Simulation summary

Compound	System	Method	Remark	Ionization energy of occupied level 7, counted from the highest, degenerate levels grouped [eV]	Ionization energy of occupied level 8, counted from the highest, degenerate levels grouped [eV]	Ionization energy of occupied level 9, counted from the highest, degenerate levels grouped [eV]	Ionization energy of occupied level 10, counted from the highest, degenerate levels grouped [eV]	Ionization energy of occupied level 11, counted from the highest, degenerate levels grouped [eV]	Ionization energy of occupied level 12, counted from the highest, degenerate levels grouped [eV]
gaseous TaCl4(NiPr2)	name: tetrachloro(diisopropylamido)tantalum	G0W0@ωB97X-D3(BJ)//ωB97X-D3(BJ)	not checked against measurements	12.3	12.8	12.8	12.9	13.2	13.2